r²SCAN predicts that the exchange of a host Nb atom with a neighboring Nb vacancy in triniobium aluminide (Nb₃Al) [Pm3̄n] (3.18 Å hop along (-0.25, 0.5, -0.25) in fractional coordinates) (remark: not checked against measurements; the lattice has imaginary phonons in one or more functionals) has an energy barrier of 1.37 eV.
RPBE gives the hop of a single Ir impurity into an adjacent Cu vacancy in copper (Cu) [Fm3̄m] (2.53 Å hop along (0, 0.5, 0.5) in fractional coordinates) (remark: not checked against measurements) an energy barrier of 1.24 eV.